Simulation summary

* IrMoO5 [Amm2], (001) in-plane biaxial strain of +1.6%: PBEsol unit-cell parameter a 3.815 Å, b 3.967 Å, c-axis length 12.26 Å, mass density 6.590 g/cm3, average nearest-neighbor distance 1.902 Å, shortest Ir–X distance (X in the first shell) 1.907 Å
* MoNiSi2 [Pmn21], on the lattice of TiNiSi2: PBE electronic density of states near the Fermi level (within about 0.2 eV) 0.445 states/eV per atom
* RbKLa2S4 [C2/m]: PBE harmonic average of the effective mass of holes over crystal directions 0.805 m_0
* ordered Ga0.75Al0.25N [P3m1], ε_[0001] = -0.75%, uniaxial: PET-OMAD-S+D3(BJ) (machine-learned potential) volume per atom 10.9 Å³/atom